Computed values

Formula & Space group & Theory & Density [g/cm³] & Mean distance to the nearest neighbour [Å] & Lattice constant a [Å] & Mean distance from the Cd site to its 8 nearest neighbours [Å] \\
\hline
ScPd$_2$Cd & Fm$\bar{3}$m & r2SCAN & 8.860 & 2.825 & 6.523 & 2.825 \\